When B$_{2}$Ga$_{2}$P$_{3}$Sb (R3m) (on the lattice of Al2B2P3Sb) is calculated with HSE06, the computed lowest direct band-gap energy E$_{dir}$ is 1.292 eV.
When I$_{2}$Pb (Cmc2$_{1}$) is calculated with r²SCAN+rVV10, the highest zone-center phonon frequency of the computed cell is 126.9 cm^-1.
We ran PBEsol on LaGaOSe2 (Pbcm) (remark: doubtful) and found that its directionally averaged hole effective mass (harmonic mean) is 0.440 m₀.
We ran PBEsol on Ba2Bi2O7 (Imma) and found that its Hill-averaged shear modulus G$_{H}$ is 53.58 GPa, its aggregate Young's modulus Y (VRH) is 138.1 GPa, its polycrystalline Poisson's ratio ν (Hill average) is 0.288, its longitudinal acoustic velocity (polycrystalline average) is 4.914 km s⁻¹ and its S-wave velocity of the polycrystalline material is 2.680 km s⁻¹.
We ran r2SCAN on AgCdNaO$_{4}$Si (I$\bar{4}$) and found that its enthalpy of formation is -1.8 eV/atom.
We ran r2SCAN on BiGa$_{2}$Sb (P$\bar{4}$m2) and found that its bulk modulus is 48 GPa.
When SrCaRh4Sn4 (Cmmm) (+1.5% uniaxial strain along [001]) is calculated with r2SCAN, the a-axis length is 6.220 Å, the cell length b is 11.34 Å, the c-axis length is 6.325 Å, the density is 7.547 g/cm³, the nearest-neighbor distance averaged over all atoms is 2.766 Å and the minimum first-shell distance around Sn is 2.595 Å.
We ran LDA on In$_{2}$Sn$_{2}$Te$_{5}$ (P$\bar{3}$m1) (remark: without LO-TO splitting) and found that its highest optical phonon frequency at Γ is 147 cm^-1.